Computed values

At the HSE03 level, a (11-20)-oriented TlAsTe2 surface (No. 160) (10.4 Å slab) shows an IP of 4.83 eV.